First-principles data

According to r2SCAN with spin-orbit coupling, HfFe4P12 (Im-3) has a r2SCAN+SOC band gap of 0.00 eV. According to r2SCAN with spin-orbit coupling, Sc2Au3Sb3 (Imm2) has a r2SCAN+SOC band gap of 0.08 eV. At the r2SCAN with spin-orbit coupling level, MgIn2As2Se2S2 (P-3m1) shows a r2SCAN+SOC band gap of 0.02 eV. At the r2SCAN with spin-orbit coupling level, Hg4Cd4PoTe7 (F-43m) shows a r2SCAN+SOC band gap of 0.00 eV. According to r2SCAN with spin-orbit coupling, RaHfSe3 (P63/mmc) has a r2SCAN+SOC band gap of 0.00 eV.